First-principles data

vdW-DF-cx predicts that the (100) surface of BaO4 (C2/c) (4.9 Å film) has an ionization potential (IP) of 4.38 eV.